According to HSE, Ni on Zn's site in Zn4SeS3 (space group P-43m) (an ordered alloy, with the pure elements as reservoirs) (remark: a hybrid suits this metal reservoir poorly; not checked against measurements) has an E_form (EF at midgap) of 0.76 eV, a most stable charge state with the Fermi level at midgap of 0.00 e, a formation energy at the VBM for charge state 0 of 0.76 eV and a formation energy at the VBM for charge state -1 of 2.89 eV.
At the HSE level, K_{i} in FeSi-type RuSi (chemical potentials referenced to the elemental phases) (remark: an unsure finite-size correction; a lower state may be missing; the guest may have taken a host atom's site; not checked against measurements) shows an E_form (EF at midgap) of 11.90 eV, a most stable charge state with the Fermi level at midgap of 0.00 e, a formation energy at the VBM for charge state +1 of 11.63 eV and a formation energy at the VBM for charge state 0 of 11.90 eV.
At the r2SCAN with HSE06 band edges level, Pb_{Zn} in cubic SZn (chemical potentials referenced to the elemental phases) (remark: not checked against measurements) shows an E_form (EF at midgap) of 2.28 eV and a most stable charge state with the Fermi level at midgap of 0.00 e.
According to r2SCAN with HSE06 band edges, Cu_{Ta} in ferroelectric LiO3Ta (chemical potentials referenced to the elemental phases) (remark: not checked against measurements) has an E_form (EF at midgap) of 10.07 eV and a most stable charge state with the Fermi level at midgap of -2 e.
According to rev-vdW-DF2 with HSE06 band edges, interstitial Pt in HfZrO4 (space group Cmmm) (with the pure elements as reservoirs) (remark: a lower state may be missing; not checked against measurements) has an E_form (EF at midgap) of 4.29 eV and a most stable charge state with the Fermi level at midgap of 0.00 e.
According to HSE, Ba_{Al} in YAG (Al5O12Y3) (at the 24d position, 4 × O at ⟨d⟩ = 1.77 Å, all Δμ = 0 relative to the elements) (remark: a lower state may be missing; not checked against measurements) has an E_form (EF at midgap) of 6.43 eV, a most stable charge state with the Fermi level at midgap of -1 e and a formation energy at the VBM for charge state -1 of 9.58 eV.
According to rev-vdW-DF2 with HSE06 band edges, Er on Ge's site in Ge4SeS3 (space group P-1) (an ordered alloy, on the 2i site with 3 S neighbours at a mean 2.44 Å, with the pure elements as reservoirs) (remark: the guest's 4f shell is frozen; not checked against measurements) has an E_form (EF at midgap) of -3.12 eV and a most stable charge state with the Fermi level at midgap of 1 e.
According to HSE, Er_{Bi} in rhombohedral Bi2Te3 (chemical potentials referenced to the elemental phases) (remark: the guest's 4f shell is frozen; not checked against measurements) has an E_form (EF at midgap) of -3.32 eV, a most stable charge state with the Fermi level at midgap of 0.00 e and a formation energy at the VBM for charge state 0 of -3.32 eV.
According to r2SCAN with HSE06 band edges, C on Y's site in orthorhombic YF3 (space group Pnma) (with the pure elements as reservoirs) (remark: not checked against measurements) has an E_form (EF at midgap) of 15.77 eV and a most stable charge state with the Fermi level at midgap of -1 e.
According to rev-vdW-DF2 with HSE06 band edges, W_{Mg} in Al2MgO4 spinel (space group Fd-3m) (chemical potentials referenced to the elemental phases) (remark: not checked against measurements) has an E_form (EF at midgap) of 6.49 eV and a most stable charge state with the Fermi level at midgap of 2 e.
At the HSE level, Ge_{Te} in Bi3SbTe6 (space group R-3m) (ordered alloy, 6c site coordinated by 3 Bi (mean distance 3.07 Å), elemental reservoirs) (remark: not checked against measurements) shows an E_form (EF at midgap) of 1.65 eV, a most stable charge state with the Fermi level at midgap of -2 e, a formation energy at the VBM for charge state +4 of 1.03 eV and a formation energy at the VBM for charge state -2 of 2.37 eV.
At the r2SCAN with HSE06 band edges level, Na on Zn's site in MgZn7Se8 (space group F-43m) (an ordered alloy, on the 24g site with 4 Se neighbours at a mean 2.46 Å, with the pure elements as reservoirs) (remark: not checked against measurements) shows an E_form (EF at midgap) of 0.32 eV and a most stable charge state with the Fermi level at midgap of -1 e.